monoclinic V₄CNH₂ (#13) | r2SCAN | net spin moment 0.00 μ_B/atom
monoclinic Tl₂Mn₃Se₄ (#12) | r2SCAN | net spin moment 0.00 μ_B/atom
trigonal Ag₂BiSe₂ (#164) | r2SCAN | net spin moment 0.00 μ_B/atom
monoclinic Pb₂GaCl₇ (#11) | r2SCAN+rVV10 | net spin moment 0.00 μ_B/atom
hexagonal GaTe (P63/mmc) | r2SCAN+D4 | net spin moment 0.00 μ_B/atom
orthorhombic Li₃ZnInSi₂ (#25) | r2SCAN+rVV10 | net spin moment 0.00 μ_B/atom
orthorhombic Li₂PtS₂ (#71) | r2SCAN+D4 | net spin moment 0.00 μ_B/atom
hexagonal NaAgTe (#187) | r2SCAN | net spin moment 0.00 μ_B/atom